{"formula": "gaseous Nb(NEt2)2", "case": "name: bis(diethylamido)niobium", "xc": "binary-encounter-Bethe (BEB) theory on Hartree-Fock orbitals with an ωB97M-V threshold", "remark": "not checked against measurements; Hartree-Fock's electronic state may differ from DFT's", "electron-impact ionization rate coefficient (Maxwellian electrons, kT = 2 eV) [m³/s]": 2.1e-15, "electron-impact ionization rate coefficient (Maxwellian electrons, kT = 3 eV) [m³/s]": 1e-14, "electron-impact ionization rate coefficient (Maxwellian electrons, kT = 5 eV) [m³/s]": 5.1e-14, "electron-impact ionization rate coefficient (Maxwellian electrons, kT = 10 eV) [m³/s]": 2.3e-13}
{"formula": "gaseous dmap", "case": "name: 1-dimethylamino-2-propoxyl radical", "xc": "binary-encounter-Bethe (BEB) theory on Hartree-Fock orbitals with an ωB97M-V threshold", "remark": "not checked against measurements", "electron-impact ionization rate coefficient (Maxwellian electrons, kT = 2 eV) [m³/s]": 3.2e-16, "electron-impact ionization rate coefficient (Maxwellian electrons, kT = 3 eV) [m³/s]": 2.4e-15, "electron-impact ionization rate coefficient (Maxwellian electrons, kT = 5 eV) [m³/s]": 1.7e-14, "electron-impact ionization rate coefficient (Maxwellian electrons, kT = 10 eV) [m³/s]": 9.7e-14}
{"formula": "gaseous CHF2OCH3", "case": "name: difluoromethyl methyl ether", "xc": "binary-encounter-Bethe (BEB) theory on Hartree-Fock orbitals with an ωB97M-V threshold", "remark": "not checked against measurements", "electron-impact ionization rate coefficient (Maxwellian electrons, kT = 2 eV) [m³/s]": 3.8e-17, "electron-impact ionization rate coefficient (Maxwellian electrons, kT = 3 eV) [m³/s]": 4.7e-16, "electron-impact ionization rate coefficient (Maxwellian electrons, kT = 5 eV) [m³/s]": 4.5e-15, "electron-impact ionization rate coefficient (Maxwellian electrons, kT = 10 eV) [m³/s]": 3.4e-14}
{"formula": "gaseous V(CF3)Cl3", "case": "name: trichloro(trifluoromethyl)vanadium", "xc": "binary-encounter-Bethe (BEB) theory on Hartree-Fock orbitals with an ωB97M-V threshold", "remark": "not checked against measurements; Hartree-Fock's electronic state may differ from DFT's", "electron-impact ionization rate coefficient (Maxwellian electrons, kT = 2 eV) [m³/s]": 1.5e-16, "electron-impact ionization rate coefficient (Maxwellian electrons, kT = 3 eV) [m³/s]": 1.6e-15, "electron-impact ionization rate coefficient (Maxwellian electrons, kT = 5 eV) [m³/s]": 1.3e-14, "electron-impact ionization rate coefficient (Maxwellian electrons, kT = 10 eV) [m³/s]": 8.3e-14}
{"formula": "gaseous AgCl(PH3)", "case": "name: chloro(phosphine)silver", "xc": "binary-encounter-Bethe (BEB) theory on Hartree-Fock orbitals with an ωB97M-V threshold", "remark": "not checked against measurements; Hartree-Fock's electronic state may differ from DFT's", "electron-impact ionization rate coefficient (Maxwellian electrons, kT = 2 eV) [m³/s]": 5.2e-16, "electron-impact ionization rate coefficient (Maxwellian electrons, kT = 3 eV) [m³/s]": 3.7e-15, "electron-impact ionization rate coefficient (Maxwellian electrons, kT = 5 eV) [m³/s]": 2.1e-14, "electron-impact ionization rate coefficient (Maxwellian electrons, kT = 10 eV) [m³/s]": 9.8e-14}
{"formula": "gaseous In(NH2)3", "case": "name: triamidoindium", "xc": "binary-encounter-Bethe (BEB) theory on Hartree-Fock orbitals with an ωB97M-V threshold", "remark": "not checked against measurements", "electron-impact ionization rate coefficient (Maxwellian electrons, kT = 2 eV) [m³/s]": 4.3e-16, "electron-impact ionization rate coefficient (Maxwellian electrons, kT = 3 eV) [m³/s]": 3e-15, "electron-impact ionization rate coefficient (Maxwellian electrons, kT = 5 eV) [m³/s]": 1.7e-14, "electron-impact ionization rate coefficient (Maxwellian electrons, kT = 10 eV) [m³/s]": 8.3e-14}
{"formula": "gaseous CClBrI", "case": "name: bromochloroiodomethyl radical", "xc": "binary-encounter-Bethe (BEB) theory on Hartree-Fock orbitals with an ωB97M-V threshold", "remark": "not checked against measurements", "electron-impact ionization rate coefficient (Maxwellian electrons, kT = 2 eV) [m³/s]": 5.6e-16, "electron-impact ionization rate coefficient (Maxwellian electrons, kT = 3 eV) [m³/s]": 3.9e-15, "electron-impact ionization rate coefficient (Maxwellian electrons, kT = 5 eV) [m³/s]": 2.3e-14, "electron-impact ionization rate coefficient (Maxwellian electrons, kT = 10 eV) [m³/s]": 1.1e-13}
{"formula": "gaseous SiF2ClBr", "case": "name: bromochlorodifluorosilane", "xc": "binary-encounter-Bethe (BEB) theory on Hartree-Fock orbitals with an ωB97M-V threshold", "remark": "not checked against measurements", "electron-impact ionization rate coefficient (Maxwellian electrons, kT = 2 eV) [m³/s]": 1.1e-16, "electron-impact ionization rate coefficient (Maxwellian electrons, kT = 3 eV) [m³/s]": 1.2e-15, "electron-impact ionization rate coefficient (Maxwellian electrons, kT = 5 eV) [m³/s]": 9.7e-15, "electron-impact ionization rate coefficient (Maxwellian electrons, kT = 10 eV) [m³/s]": 6e-14}
{"formula": "gaseous ZrH3Cl", "case": "name: chlorotrihydridozirconium", "xc": "binary-encounter-Bethe (BEB) theory on Hartree-Fock orbitals with an ωB97M-V threshold", "remark": "not checked against measurements; Hartree-Fock's electronic state may differ from DFT's", "electron-impact ionization rate coefficient (Maxwellian electrons, kT = 2 eV) [m³/s]": 2.1e-16, "electron-impact ionization rate coefficient (Maxwellian electrons, kT = 3 eV) [m³/s]": 2e-15, "electron-impact ionization rate coefficient (Maxwellian electrons, kT = 5 eV) [m³/s]": 1.4e-14, "electron-impact ionization rate coefficient (Maxwellian electrons, kT = 10 eV) [m³/s]": 7e-14}
{"formula": "gaseous TeCl3", "case": "name: tellurium trichloride", "xc": "binary-encounter-Bethe (BEB) theory on Hartree-Fock orbitals with an ωB97M-V threshold", "remark": "not checked against measurements", "electron-impact ionization rate coefficient (Maxwellian electrons, kT = 2 eV) [m³/s]": 2.9e-16, "electron-impact ionization rate coefficient (Maxwellian electrons, kT = 3 eV) [m³/s]": 2.6e-15, "electron-impact ionization rate coefficient (Maxwellian electrons, kT = 5 eV) [m³/s]": 1.8e-14, "electron-impact ionization rate coefficient (Maxwellian electrons, kT = 10 eV) [m³/s]": 9.7e-14}
{"formula": "gaseous IrCl2", "case": "name: iridium dichloride", "xc": "binary-encounter-Bethe (BEB) theory on Hartree-Fock orbitals with an ωB97M-V threshold", "remark": "not checked against measurements; Hartree-Fock's electronic state may differ from DFT's", "electron-impact ionization rate coefficient (Maxwellian electrons, kT = 2 eV) [m³/s]": 1.7e-16, "electron-impact ionization rate coefficient (Maxwellian electrons, kT = 3 eV) [m³/s]": 1.7e-15, "electron-impact ionization rate coefficient (Maxwellian electrons, kT = 5 eV) [m³/s]": 1.3e-14, "electron-impact ionization rate coefficient (Maxwellian electrons, kT = 10 eV) [m³/s]": 7.2e-14}
{"formula": "gaseous SiCl2(py)", "case": "name: dichloro(pyridine)silicon", "xc": "binary-encounter-Bethe (BEB) theory on Hartree-Fock orbitals with an ωB97M-V threshold", "remark": "not checked against measurements", "electron-impact ionization rate coefficient (Maxwellian electrons, kT = 2 eV) [m³/s]": 8.8e-16, "electron-impact ionization rate coefficient (Maxwellian electrons, kT = 3 eV) [m³/s]": 5.8e-15, "electron-impact ionization rate coefficient (Maxwellian electrons, kT = 5 eV) [m³/s]": 3.3e-14, "electron-impact ionization rate coefficient (Maxwellian electrons, kT = 10 eV) [m³/s]": 1.6e-13}
{"formula": "gaseous SiOCl2", "case": "name: dichlorooxosilicon", "xc": "binary-encounter-Bethe (BEB) theory on Hartree-Fock orbitals with an ωB97M-V threshold", "remark": "not checked against measurements", "electron-impact ionization rate coefficient (Maxwellian electrons, kT = 2 eV) [m³/s]": 1.2e-16, "electron-impact ionization rate coefficient (Maxwellian electrons, kT = 3 eV) [m³/s]": 1.3e-15, "electron-impact ionization rate coefficient (Maxwellian electrons, kT = 5 eV) [m³/s]": 1e-14, "electron-impact ionization rate coefficient (Maxwellian electrons, kT = 10 eV) [m³/s]": 6e-14}
{"formula": "gaseous In(tBu)2", "case": "name: bis(tert-butyl)indium", "xc": "binary-encounter-Bethe (BEB) theory on Hartree-Fock orbitals with an ωB97M-V threshold", "remark": "not checked against measurements", "electron-impact ionization rate coefficient (Maxwellian electrons, kT = 2 eV) [m³/s]": 1.5e-15, "electron-impact ionization rate coefficient (Maxwellian electrons, kT = 3 eV) [m³/s]": 7.9e-15, "electron-impact ionization rate coefficient (Maxwellian electrons, kT = 5 eV) [m³/s]": 4e-14, "electron-impact ionization rate coefficient (Maxwellian electrons, kT = 10 eV) [m³/s]": 1.9e-13}
{"formula": "gaseous COI2", "case": "name: diiodooxocarbon", "xc": "binary-encounter-Bethe (BEB) theory on Hartree-Fock orbitals with an ωB97M-V threshold", "remark": "not checked against measurements", "electron-impact ionization rate coefficient (Maxwellian electrons, kT = 2 eV) [m³/s]": 4.9e-16, "electron-impact ionization rate coefficient (Maxwellian electrons, kT = 3 eV) [m³/s]": 3.7e-15, "electron-impact ionization rate coefficient (Maxwellian electrons, kT = 5 eV) [m³/s]": 2.2e-14, "electron-impact ionization rate coefficient (Maxwellian electrons, kT = 10 eV) [m³/s]": 1e-13}
{"formula": "gaseous RhMeF2", "case": "name: difluoro(methyl)rhodium", "xc": "binary-encounter-Bethe (BEB) theory on Hartree-Fock orbitals with an ωB97M-V threshold", "remark": "not checked against measurements; Hartree-Fock's electronic state may differ from DFT's", "electron-impact ionization rate coefficient (Maxwellian electrons, kT = 2 eV) [m³/s]": 8.6e-17, "electron-impact ionization rate coefficient (Maxwellian electrons, kT = 3 eV) [m³/s]": 8.5e-16, "electron-impact ionization rate coefficient (Maxwellian electrons, kT = 5 eV) [m³/s]": 7e-15, "electron-impact ionization rate coefficient (Maxwellian electrons, kT = 10 eV) [m³/s]": 4.6e-14}